amorphous InGaZnO4 quenched at 270 K/ps, O atom (bonded to 1 In and 2 Ga; 2.87 Å from the defect) at interstitial H (charge -1; as H on metal; nearest metals Ga at 1.6 Å, Ga at 2.3 Å, In at 2.5 Å, Ga at 3.0 Å and Ga at 3.2 Å)
functional: r²SCAN
remark: not checked against measurements; a learned potential made the glass; usually not the lowest form at this charge; without the cell's charged background, about 0.2 eV higher per unit of positive charge; with the core hole its sign may differ
ΔEB(O 1s, initial state) with respect to the pristine-film O average: 0.35 eV
defect-induced initial-state shift in the O 1s binding energy of the same atom: 0.23 eV